Computed values

[LDA] InGa4N3As2 (space group R3m, rhombohedral): cell volume per atom = 16.1 Å^3/atom